DFT results

compound & space group & method & result \\
\hline
LaSiF₇ & P2₁/c, monoclinic & r2SCAN meta-GGA & square root of the a-axis mean-square displacement of La at 298 K 0.073 angstrom; b-axis RMS displacement of La at 298 K 0.100 angstrom; root mean square atomic displacement (La, ∥ c, 298 K) 0.075 angstrom; square root of the a-axis mean-square displacement of Si at 298 K 0.081 angstrom; b-axis RMS displacement of Si at 298 K 0.084 angstrom; root mean square atomic displacement (Si, ∥ c, 298 K) 0.079 angstrom \\
ErMn₂O₅ & Pbam, orthorhombic & r2SCAN+U & square root of the a-axis mean-square displacement of Er at 298 K 0.064 angstrom; b-axis RMS displacement of Er at 298 K 0.056 angstrom; root mean square atomic displacement (Er, ∥ c, 298 K) 0.060 angstrom; square root of the a-axis mean-square displacement of Mn at 298 K 0.062 angstrom; b-axis RMS displacement of Mn at 298 K 0.054 angstrom; root mean square atomic displacement (Mn, ∥ c, 298 K) 0.051 angstrom \\
LaO(NO₃) & Pcca, orthorhombic & r2SCAN+rVV10 & square root of the a-axis mean-square displacement of La at 298 K 0.072 angstrom; b-axis RMS displacement of La at 298 K 0.093 angstrom; root mean square atomic displacement (La, ∥ c, 298 K) 0.072 angstrom; square root of the a-axis mean-square displacement of N at 298 K 0.115 angstrom; b-axis RMS displacement of N at 298 K 0.093 angstrom; root mean square atomic displacement (N, ∥ c, 298 K) 0.124 angstrom \\
BiAlO₃ & R-3, rhombohedral & r2SCAN+rVV10 & root mean square atomic displacement (Bi, ∥ c, 298 K) 0.130 angstrom; 298 K rms displacement ⟨u_⊥c²⟩^(1/2) of bismuth atoms 0.082 angstrom; root mean square atomic displacement (Al, ∥ c, 298 K) 0.146 angstrom; 298 K rms displacement ⟨u_⊥c²⟩^(1/2) of aluminum atoms 0.064 angstrom; root mean square atomic displacement (O, ∥ c, 298 K) 0.153 angstrom; 298 K rms displacement ⟨u_⊥c²⟩^(1/2) of oxygen atoms 0.077 angstrom \\